Calculated properties

RPBE on rescaled PBEsol geometries gives (0001) cleavage with Y replacing Co atoms at the fracture plane in Co (cobalt) in P6_3/mmc, No. 194 (Γ_Y = 4.78 nm⁻² (1 per 4 primitive 2D cells), cell charge q = 0, cleaved between atomic planes spaced by 1.98 Å) (remark: not checked against measurements) a change in rigid work of separation per Y atom relative to the pure crystal of -0.82 eV, a maximum traction under rigid separation (estimated at the PBEsol peak-traction opening) of 23.1 GPa and a peak traction change Δσ_max/σ_max,0 relative to the pure crystal (estimated at the PBEsol peak opening) of -20.3 %. r²SCAN+rVV10 on r²SCAN geometries gives (111) cleavage with Y replacing Al atoms at the fracture plane in Al (aluminum) in Fm-3m, No. 225 (Γ_Y = 3.63 nm⁻² (1 per 4 primitive 2D cells), cell charge q = 0, cleaved between atomic planes spaced by 2.30 Å) (remark: not checked against measurements) a change in rigid work of separation per Y atom relative to the pure crystal of -0.09 eV, a peak cohesive stress in unrelaxed cleavage, approximated by the stress at r2SCAN's peak-stress opening of 12.9 GPa and a relative change in peak traction compared with the pure crystal, estimated at the r2SCAN peak opening of -7.6 %.